Task: estimate the MACE-MPA-0 (machine-learned potential) result for MgTi4O8 (R-3m).
Answer: atomic volume 11.6 Å3/atom

Q: What does LDA give for RbTl2Bi (Fm-3m) (+1.6% biaxial strain in the (001) plane, other dimensions held)?
A: The DOS within ~0.2 eV of E_F is 0.210 states/eV per atom, the mean magnitude of the group velocity on the Fermi surface is 6.737 10⁵ m/s, the energy relative to the unstrained structure is 2.997 meV atom⁻¹ and the mean biaxial stress (tension positive) is 0.950 GPa.

Q: What does PBE give for MgZn7O8 (Pm)?
A: The conduction-band effective mass is 0.18 mₑ.

Q: What does MACE-MPA-0 (machine-learned potential) give for In3Ga2AlSb6 (Cm)?
A: The ΔE_f is -0.13 eV per atom.

Q: What does PET-OMat-S (machine-learned potential) give for Sn3Si5 (Cmm2)?
A: The bulk modulus K is 60 GPa.

Q: What does HSE06@PBE give for CsAgO (I4/mmm)?
A: The theoretical E_gap is 2.95 eV.

Q: What does PBE give for SnGe4C (P3m1) (remark: without LO-TO splitting)?
A: The ω_max(Γ) is 588 cm^-1.

Task: estimate the PBE result for Cu2ZnSnO4 (P-3m1).
Answer: lattice parameter along the a axis 3.312 angstrom, c-axis lattice parameter 11.55 angstrom, calculated density 5.675 g/cc and mean nearest-neighbour (NN) spacing 1.911 angstrom

Q: What does LDA give for LuV (R-3m) (on the lattice of ScV) (remark: doubtful)?
A: The total DOS at the Fermi energy is 1.361 states/eV per atom and the mean magnitude of the group velocity on the Fermi surface is 3.796 10⁵ m/s.

Q: What does PBE give for L21 MnNi2Si?
A: The DOS within ~0.2 eV of E_F is 0.675 states/eV per atom, the mean magnitude of the group velocity on the Fermi surface is 3.942 10⁵ m/s, the spin polarisation near the Fermi level is -30.17 % and the largest atomic spin magnetic moment is 3.137 Bohr magnetons.

Q: What does PBE give for Hg2PCl (P3m1) (on the lattice of Cd2PCl)?
A: The theoretical E_gap is 0.00 eV.

Task: estimate the PBEsol result for ZrMoCoSi2 (I-4m2) (+0.5% biaxial strain in the (001) plane).
Answer: atomic volume 14.9 Å3/atom